Compound; Symmetry; System; Method; Remark; Result
In2Sb2S3Te3; No. 6; nanosheet, 1-layer; SevenNet-0 (machine-learned potential); doubtful: it includes the strain energy of another functional's geometry; formation energy from the elements -0.28 eV per atom
CaCdFe2Ge4O12; No. 5; -; PBEsol; -; formation energy from the elements -1.70 eV per atom
InGa7P8; No. 160; aluminum-on-gallium substitution (site 3 of 7), 1 of 21 replaced; r2SCAN; -; "a-axis lattice constant 3.893 Å; c-axis length 76.51 Å; average distance from the dopant site to its 4 nearest neighbors 2.376 Å; volumetric strain based on volume per atom 0.070 %"
Ca3HfZr2N6; C2/m; (100) surface, 14.1 Å film; HSEsol; doubtful: it includes the strain energy of another functional's geometry; surface energy γ 1.12 J/m2
W3RhB3; No. 63; neutral boron self-interstitial, 42-atom simulation cell, with respect to the elemental phases; r2SCAN; -; ΔEf 3.37 eV
alpha-Sn; Fd-3m; Te substituting for Sn, 1 in 32; optB86b-vdW; doubtful; DOS near EF (about ±0.4 eV) 0.243 states/eV per atom
Ru2NiCu5; P3m1; -; r2SCAN; -; formation energy from the elements 0.17 eV per atom
CdZn3S4; Cm; neutral S vacancy (site 1 of 4), 32-atom cell, from the pure elements; MACE-MPA-0+D3(BJ) (machine-learned potential); -; ΔEf 3.49 eV
NbCrCo; No. 38; neutral niobium-on-cobalt antisite (next to 4 Co, 2 Cr and 6 Nb), 36-atom host supercell; HSE06; -; DOS near EF (about ±0.4 eV) 0.768 states/eV per atom
ZrSn3Se8; No. 2; -; revM06; -; "calculated largest spacing between adjacent energy levels near the Fermi level 1.804 eV; calculated HOMO-LUMO energy gap ΔEHL 1.804 eV"
Hf3ZrS6Se2; No. 6; neutral hafnium vacancy defect (site 3 of 3), 24-atom host supercell; HLE17; -; "calculated largest spacing between adjacent energy levels near the Fermi level 1.204 eV; calculated HOMO-LUMO energy gap ΔEHL 1.204 eV"
InAlO2; R-3m; neutral Al vacancy, 28-atom cell, from the pure elements; SevenNet-0 (machine-learned potential); -; ΔEf 7.90 eV
RhCo3N; No. 221; neutral cobalt-on-rhodium antisite, 40-atom simulation cell, with respect to the elemental phases; PET-OMat-S (machine-learned potential); -; ΔEf -0.05 eV
ZnAl2O4 spinel; Fd-3m; Rh substituting for Al, 1 in 8; HSE06; -; "calculated largest spacing between adjacent energy levels near the Fermi level 4.385 eV; calculated HOMO-LUMO energy gap ΔEHL 4.385 eV"
IrBi2(001) surface; No. 12; d_slab = 11.4 Å; r2SCAN; -; DOS near EF (about ±0.2 eV) 0.483 states/eV per atom
Cd5Hg3Se4Te4; No. 6; phosphorus-on-tellurium substitution (site 1 of 4), 1 of 8 replaced; r2SCAN; -; substitutional energy 1.68 eV
VCu3O6(110) surface; No. 36; d_slab = 13.2 Å; PBEsol; -; surface energy γ 0.58 J/m2
IrAg2Zn5; No. 12; -; r2SCAN; -; DOS near EF (about ±0.4 eV) 0.278 states/eV per atom
Ir8SiO15; P1; middle pair; SG4; -; DOS near EF (about ±0.4 eV) 0.573 states/eV per atom
ZrCoSi; No. 11; -; SG4; -; DOS near EF (about ±0.4 eV) 0.709 states/eV per atom
Zn2SnGeAsSb3; No. 1; -; PET-OMat-S (machine-learned potential); -; bulk modulus K 44 GPa
Zr6IrBiSb; No. 174; -; r2SCAN; -; "theoretical density 8.873 g cm⁻³; mean nearest-neighbour distance 2.866 Å; a-axis lattice constant 7.929 Å; c-axis length 3.679 Å; Sb–neighbour distance averaged over the 9 closest atoms 3.008 Å; Bi–neighbour distance averaged over the 9 closest atoms 3.070 Å"
InGa3Al6As6Sb4; No. 5; -; PBEsol; -; calculated energy gap 0.72 eV
Ti3Bi(101) surface; No. 140; d_slab = 11.8 Å; HSE06; -; DOS near EF (about ±0.2 eV) 0.510 states/eV per atom